Calculated properties

germanium, Hg(Ge), at the measured lattice, charge 0, spin 1, about C3v symmetry, nucleus: Hg with 4 Ge at 2.50 to 2.57 Å, part of the defect and with the most spin; DD-PBE0 on HSE06 geometries (remark: the ground state is unsure; probably depends on the cell's size; sensitive to the k-mesh; rough, as it's sensitive to the k-mesh; the isotropic part lacks core polarization); isotropic ¹⁹⁹Hg hyperfine coupling a: -185 MHz; axial ¹⁹⁹Hg hyperfine coupling b (A∥ = a + 2b): -45.5 MHz